Computed values

amorphous Si3N4 with 4.3 NH2 and 4.3 NH per nm², reaction [C6H3N3]H* + RuO4 → [C6H3N3]ORuO2(OH)* at a full inhibitor layer of benzotriazole (bound by benzotriazole + NH2* → C6H4N3* + NH3; 3.4 per nm²), 1.16 nm² cell by rev-vdW-DF2//r2SCAN+rVV10 (remark: not checked against measurements; its edge-sharing tetrahedra may be unusually reactive; one patch of a glass that a learned potential made; the slab has a lower form) -> transition-state energy (relative to the separated reactants) 0.42 eV, activation barrier (from the adsorbed state) 0.93 eV, reaction energy (from the separated reactants to the adsorbed products) -1.13 eV
a-SiO2 slab with 4.1 surface OH per nm², reaction MoF6 → MoF5* + F* at a full inhibitor layer of butylphosphonic acid (bound by BuPO3H2 + OH* → PC4H10O3* + H2O; 3.4 per nm²), A = 1.45 nm² per cell by r2SCAN+rVV10 (remark: not checked against measurements; an unconfirmed saddle; one patch of a glass that a learned potential made; the slab has a lower form) -> transition-state energy (relative to the separated reactants) 0.73 eV, activation barrier (from the adsorbed state) 1.71 eV
TiO2 with an amorphous structure, reaction Ti-O + H2O → Ti-OH + H-O of one molecule with one Ti-O bond, attack on Ti bonded to 5 O, cleaving one 1.82 Å bond to O that bridges 2 Ti at 146°, site chosen for low product energy by r2SCAN+rVV10 (remark: barely checked against measurements; a learned potential made the glass; other bonds change too; probably about 0.2 eV too low, to judge by coupled cluster on molecules; the search is unsure in glasses with a metal; the attacked bond doesn't fully break) -> transition-state energy (relative to the free gas and the empty glass) 0.60 eV, activation barrier (from the molecule's lowest state beside the bond) 0.37 eV
bare TiSi2 (C54) (001), reaction MoCl5 → MoCl4* + Cl* at a full inhibitor layer of butylphosphonic acid (bound by BuPO3H2 → PC4H10O3* + H*; 3.8 per nm²), less one molecule per cell,, A = 1.57 nm² per cell by r2SCAN+rVV10 (remark: not checked against measurements; an unconfirmed saddle; other bonds change too; the slab has a lower form) -> transition-state energy (relative to the separated reactants) -2.85 eV, shift of the transition-state energy by the inhibitor (inhibited less uninhibited surface, each at its best site) 4.40 eV
bare molybdenum(110), reaction [C5H13O2Si]* + Ru(EtCp)2 → EtCp* + [C5H13O2Si]Ru(EtCp)* (Ru(EtCp)2 = bis(ethylcyclopentadienyl)ruthenium) at a full inhibitor layer of trimethoxy(propyl)silane (bound by Si(nPr)(OMe)3 → SiC5H13O2* + CH2O* + ½ H2; 2.0 per nm²), A = 1.54 nm² per cell by r2SCAN+rVV10 (remark: not checked against measurements; from a constrained structure, not a true saddle) -> transition-state energy (relative to the separated reactants) 3.30 eV, activation barrier (from the adsorbed state) 4.08 eV
bare Ru(0001), reaction [C2H3O2]* + Hf(NMe2)4 → NMe2* + [C2H3O2]Hf(NMe2)3* (Hf(NMe2)4 = tetrakis(dimethylamido)hafnium) at a full inhibitor layer of acetic acid (bound by AcOH → C2H3O2* + ½ H2; 7.6 per nm²), 1.57 nm² cell by r2SCAN+rVV10 (remark: not checked against measurements; from a constrained structure, not a true saddle) -> transition-state energy (relative to the separated reactants) 4.17 eV, activation barrier (from the adsorbed state) 4.75 eV
TiN(111) covered by a complete O layer continuing the N sublattice, with H on one third of the O atoms, reaction Ru(tmm)(CO)3 → Ru(tmm)(CO)2* + CO (Ru(tmm)(CO)3 = tricarbonyl(trimethylenemethane)ruthenium) at a full inhibitor layer of trimethoxy(propyl)silane (bound by Si(nPr)(OMe)3 + H* → SiC5H13O2* + CH4O; 1.8 per nm²), A = 1.62 nm² per cell by rev-vdW-DF2//r2SCAN+rVV10 (remark: not checked against measurements; from a constrained structure, not a true saddle) -> transition-state energy (relative to the separated reactants) 1.78 eV, activation barrier (from the adsorbed state) 2.27 eV, shift of the transition-state energy by the inhibitor (inhibited less uninhibited surface, each at its best site) 0.58 eV
bare tungsten(110), reaction HfCp(NMe2)3 → Hf(C5H5)(NMe2)2* + NMe2* (HfCp(NMe2)3 = (cyclopentadienyl)tris(dimethylamido)hafnium) at a full inhibitor layer of trimethoxy(phenyl)silane (bound by SiPh(OMe)3 → SiC9H13O3* + ½ H2; 1.3 per nm²), A = 1.48 nm² per cell by rev-vdW-DF2//r2SCAN+rVV10 (remark: not checked against measurements; from a constrained structure, not a true saddle) -> transition-state energy (relative to the separated reactants) 2.59 eV, activation barrier (from the adsorbed state) 3.63 eV, shift of the transition-state energy by the inhibitor (inhibited less uninhibited surface, each at its best site) 4.97 eV
Si32C16O48H32 model of organosilicate glass (SiCOH) in which one bridge in four is CH2, reaction Si-O + HBr → Si-Br + H-O of one molecule with one Si-O bond, single typical site: bond length 1.6 Å, Si under attack with 4 O neighbors, departing O with 2 Si neighbors and a bond angle of 158° by r2SCAN+rVV10 (remark: barely checked against measurements; the glass is a bond-switching model; probably about 0.2 eV too low, to judge by coupled cluster on molecules; the attacked bond doesn't fully break) -> transition-state energy (relative to the free gas and the empty glass) 1.63 eV, activation barrier (from the molecule's lowest state beside the bond) 2.02 eV
Cu2O(100) with a bridging OH density of 5.6 nm⁻², as a model of the native oxide on Cu, reaction HfCl4 → HfCl3* + Cl* at a full inhibitor layer of 3-hexyne (bound by hexyne + H* → C6H11*; 2.8 per nm²), less one molecule per cell,, A = 1.43 nm² per cell by optB88-vdW//r2SCAN+rVV10 (remark: not checked against measurements; from a constrained structure, not a true saddle) -> transition-state energy (relative to the separated reactants) -1.11 eV, activation barrier (from the adsorbed state) 0.11 eV, shift of the transition-state energy by the inhibitor (inhibited less uninhibited surface, each at its best site) -0.12 eV
a-HfO2 slab with 6.7 surface OH per nm², reaction O-H* + HfCl4 → O-HfCl3* + HCl at a full inhibitor layer of butylphosphonic acid (bound by BuPO3H2 + OH* → PC4H10O3* + H2O; 3.3 per nm²), A = 1.19 nm² per cell by optB88-vdW//r2SCAN+rVV10 (remark: not checked against measurements; one patch of a glass that a learned potential made; the top may be a constrained point on the way into the layer) -> transition-state energy (relative to the separated reactants) -0.37 eV, activation barrier (from the adsorbed state) 0.89 eV, shift of the transition-state energy by the inhibitor (inhibited less uninhibited surface, each at its best site) 1.12 eV
hydrogenated amorphous silicon carbonitride (SiCN:H) with 39% H (modelled as Si36N22C28H54), reaction Si-N + H2 → Si-H + H-N of one molecule with one Si-N bond, at one 1.73 Å bond picked as typical, with the attacked Si bonded to 2 N and 2 C, and the leaving N to 1 H and 2 Si at angles of 121° and 123° to the bond by rev-vdW-DF2 on r2SCAN+rVV10 geometries (remark: barely checked against measurements; the glass is a bond-switching model; probably about 0.2 eV too low, to judge by coupled cluster on molecules) -> transition-state energy (relative to the free gas and the empty glass) 2.17 eV, activation barrier (from the molecule's lowest state beside the bond) 2.20 eV
FSG dielectric (SiOF) with [F] = 7 at.% (Si36F8O68), reaction Si-O + HF → Si-F + H-O of one molecule with one Si-O bond, single typical site: bond length 1.63 Å, Si under attack with 4 O neighbors, departing O with 2 Si neighbors and a bond angle of 130° by r2SCAN on r2SCAN+rVV10 geometries (remark: barely checked against measurements; the glass is a bond-switching model; probably about 0.2 eV too low, to judge by coupled cluster on molecules) -> transition-state energy (relative to the free gas and the empty glass) 1.11 eV, activation barrier (from the molecule's lowest state beside the bond) 0.96 eV
amorphous H12Si108 (a-Si:H, 10 at.% H), reaction Si-Si + NH3 → Si-NH2 + H-Si of one molecule with one Si-Si bond, at a 2.37 Å bond chosen as representative, where the Si under attack is bound to 4 Si and the departing Si to 4 Si, the latter's back bonds at 90°, 96° and 116° to the bond by PBE0-D3(BJ) on r2SCAN+rVV10 geometries (remark: barely checked against measurements; a learned potential made the glass; some cells of the glass have a lower form; probably about 0.2 eV too low, to judge by coupled cluster on molecules; the highest of 2 saddles) -> transition-state energy (relative to the free gas and the empty glass) 2.47 eV
bare copper(111), reaction [C4H9S]* + HfCp2Cl2 → Cl* + [C4H9S]Hf(C5H5)2Cl (HfCp2Cl2 = dichlorobis(cyclopentadienyl)hafnium) at a full inhibitor layer of butanethiol (bound by BuSH → C4H9S* + ½ H2; 6.1 per nm²), less one molecule per cell,, A = 1.48 nm² per cell by optB88-vdW//r2SCAN+rVV10 (remark: not checked against measurements; an inhibitor lifts off the surface, over an unknown barrier; from a constrained structure, not a true saddle) -> transition-state energy (relative to the separated reactants) 2.44 eV, activation barrier (from the adsorbed state) 3.28 eV
hydroxylated monoclinic ZrO2 (-111) surface with a bridging OH density of 4.5 nm⁻², reaction O-[C4H12NSi]* + Hf(NMe2)4 → O-Hf(NMe2)3* + [C4H12NSi]NMe2* (Hf(NMe2)4 = tetrakis(dimethylamido)hafnium) at a full inhibitor layer of bis(dimethylamino)dimethylsilane (bound by SiMe2(NMe2)2 + H* → SiC4H12N* + C2H7N; 2.3 per nm²), A = 1.33 nm² per cell by r2SCAN+rVV10 (remark: not checked against measurements; from a constrained structure, not a true saddle; the reference layer relaxed to a lower form) -> transition-state energy (relative to the separated reactants) 3.25 eV, activation barrier (from the adsorbed state) 3.82 eV
AlN(0001) with θ(NH2) = 0.75 and θ(NH3) = 0.25 per top-layer Al atom, reaction N-H* + Ru(PhEt)(Et-chd) → N-Ru(PhEt)(Et-chd·H)* (Ru(PhEt)(Et-chd) = (1-ethyl-1,4-cyclohexadiene)(ethylbenzene)ruthenium), A = 1.00 nm² per cell by optB88-vdW//r2SCAN+rVV10 (remark: r2SCAN+rVV10 missed its lab check on barriers; a lower path may exist; the polar slab has an unscreened field) -> transition-state energy (relative to the separated reactants) 1.56 eV
amorphous carbon-doped silicon oxide (SiCOH) with a methyl/Si molar ratio of unity (represented by Si22C22O33H66), reaction Si-O + NH3 → Si-NH2 + H-O of one molecule with one Si-O bond, attack at Si bearing 3 O and 1 C, leaving O 2-fold coordinated by Si with a 128° bond angle, one 1.65 Å bond chosen for low TS and product energies by r2SCAN on r2SCAN+rVV10 geometries (remark: barely checked against measurements; the glass is a bond-switching model; probably about 0.2 eV too low, to judge by coupled cluster on molecules) -> transition-state energy (relative to the free gas and the empty glass) 1.12 eV, activation barrier (from the molecule's lowest state beside the bond) 1.17 eV
a-Al2O3 slab with 7.2 surface OH per nm², reaction O-H* + MoCl5 → O-MoCl4* + HCl at a full inhibitor layer of acetylacetone (enol) (bound by Hacac + OH* → C5H7O2* + H2O; 3.6 per nm²), less one molecule per cell,, A = 1.11 nm² per cell by HSE06-D3(BJ)//r2SCAN+rVV10 (remark: not checked against measurements; one patch of a glass that a learned potential made; the slab has a lower form; the top may be a constrained point on the way into the layer) -> transition-state energy (relative to the separated reactants) -0.37 eV, shift of the transition-state energy by the inhibitor (inhibited less uninhibited surface, each at its best site) 1.08 eV
TiSi2O6 with an amorphous structure, reaction Ti-O + H2O → Ti-OH + H-O of one molecule with one Ti-O bond, average of 3 typical bonds by PBE0-D3(BJ) on r2SCAN+rVV10 geometries (remark: barely checked against measurements; a learned potential made the glass; probably about 0.2 eV too low, to judge by coupled cluster on molecules; the search is unsure in glasses with a metal; at some sites the attacked bond doesn't fully break; at some sites a higher saddle may lie on the way) -> transition-state energy (relative to the free gas and the empty glass) 0.51 eV
Si4O5N2 with an amorphous structure, reaction Si-N + NH3 → Si-NH2 + H-N of one molecule with one Si-N bond, a single 1.76 Å bond taken as typical, Si under attack has 3 Si–O and 1 Si–N bonds, leaving N bridges 3 Si with angles of 111° and 119° to the attacked bond by rev-vdW-DF2 on r2SCAN+rVV10 geometries (remark: barely checked against measurements; a learned potential made the glass; probably about 0.2 eV too low, to judge by coupled cluster on molecules; a higher saddle may lie on the way) -> transition-state energy (relative to the free gas and the empty glass) 2.48 eV, activation barrier (from the molecule's lowest state beside the bond) 2.42 eV
a-BN with sp² hybridization, reaction B-N + H2 → B-H + H-N of one molecule with one B-N bond, attack at the B of one BN3 unit, 1.45 Å bond taken as typical, leaving N shared by 3 B at 116° and 130° to this bond by rev-vdW-DF2 on r2SCAN+rVV10 geometries (remark: barely checked against measurements; the glass is a bond-switching model; probably about 0.2 eV too low, to judge by coupled cluster on molecules; the attacked bond doesn't fully break) -> transition-state energy (relative to the free gas and the empty glass) 1.93 eV, activation barrier (from the molecule's lowest state beside the bond) 0.67 eV
amorphous Si2N2O substrate exposing 1.7 NH2, 3.4 OH and 3.4 NH sites per square nanometer, reaction N-H* + RuO4 → N-RuO3(OH)*, A = 1.18 nm² per cell by rev-vdW-DF2//r2SCAN+rVV10 (remark: r2SCAN+rVV10 missed its lab check on barriers; its edge-sharing tetrahedra may be unusually reactive; one patch of a glass that a learned potential made; the slab has a lower form) -> transition-state energy (relative to the separated reactants) 0.84 eV
(0001) surface of wurtzite CoO bearing 5.7 bridging OH groups per square nanometre, representing cobalt native oxide, reaction MoCl5 → MoCl4* + Cl* at a full inhibitor layer of acetic acid (bound by AcOH + OH* → C2H3O2* + H2O; 5.7 per nm²), less one molecule per cell,, A = 1.40 nm² per cell by rev-vdW-DF2//r2SCAN+rVV10 (remark: not checked against measurements; from a constrained structure, not a true saddle; its electronic state is in doubt; the top may be a constrained point on the way into the layer; this method nearly closes the oxide's gap) -> transition-state energy (relative to the separated reactants) -0.78 eV, shift of the transition-state energy by the inhibitor (inhibited less uninhibited surface, each at its best site) 2.94 eV
Ga2O3(010) (β phase, bare surface), ligand transfer O* + MoF6 → O-MoF5* + F*, which hands F to a top Ga atom (originally bonded to 3 O), surface area of 1.37 nm² per cell by RPBE//r2SCAN+rVV10 (remark: not checked against measurements; the surface is metastable, as it has a lower form) -> transition-state energy (relative to the separated reactants) -0.33 eV, reverse barrier 0.39 eV